Calculated properties

Within HSE06 on r²SCAN+rVV10 geometries, a slab model of the tetragonal HfO2 (110) surface (P42/nmc, free-standing, 6 cation layers) (indexed on a 3.6 × 3.6 × 5.2 Å cell, 2×1 cell, bare, held to its symmetry) (remark: this method missed its lab check; keeps its phase only while its symmetry is held; the k-mesh can miss a band edge) is found to have an ionization energy (IE) from the bulk VBM to the mean vacuum level of the two faces of 9.04 eV.